Calculated properties

With r2SCAN, from the optical spectrum, we obtain for Sc7Al3 (space group Cmmm) (wavelength: 800, thickness: 10) a plasma frequency of the Drude term of 2.11 eV. With r2SCAN, from the optical spectrum, we obtain for VWNi6 (space group Pmm2) (wavelength: 633, thickness: 10) a plasma frequency of the Drude term of 3.28 eV. With r2SCAN+rVV10, from the optical spectrum, we obtain for Nb2Se (space group C2/m) a plasma frequency of the Drude term of 2.47 eV. Calculations on HfCoGa5 (space group P4/mmm) with r2SCAN, from the optical spectrum yield a plasma frequency of the Drude term of 5.30 eV. With r2SCAN+rVV10, from the optical spectrum, we obtain for Ba3Ge2N2 (space group P21/m) a plasma frequency of the Drude term of 1.97 eV. Calculations on La3Au2N (space group Cmcm) with r2SCAN+rVV10, from the optical spectrum yield a plasma frequency of the Drude term of 2.64 eV. With r2SCAN, from the optical spectrum, we obtain for Ta4GaSi (space group I422) a plasma frequency of the Drude term of 3.67 eV. Calculations on PrCu2Si2 (space group I4/mmm) with r2SCAN+rVV10, from the optical spectrum yield a plasma frequency of the Drude term of 5.30 eV. Calculations on MgTi4N5 (space group Immm) with r2SCAN, from the optical spectrum yield a plasma frequency of the Drude term of 5.10 eV. With r2SCAN, from the optical spectrum, we obtain for Tm2Au2In (space group P4/mbm) a plasma frequency of the Drude term of 4.25 eV. With r2SCAN, from the optical spectrum, we obtain for MnCo8 (space group I4/mmm) a plasma frequency of the Drude term of 6.28 eV. With r2SCAN, from the optical spectrum, we obtain for Ti6Sn2N (space group P-3m1) a plasma frequency of the Drude term of 1.67 eV. Calculations on Sc2Mo (space group I4/mmm) (wavelength: 633, thickness: 10) with PBEsol, from the optical spectrum yield a plasma frequency of the Drude term of 4.56 eV. Calculations on RbSn2Sb2 (space group C2/m) with r2SCAN+rVV10, from the optical spectrum yield a plasma frequency of the Drude term of 2.50 eV. Calculations on Mn3Al5 (space group I4/mmm) with r2SCAN, from the optical spectrum yield a plasma frequency of the Drude term of 3.60 eV. With r2SCAN, from the optical spectrum, we obtain for barium monogermanide (BaGe) (space group Cmcm) a plasma frequency of the Drude term of 1.84 eV.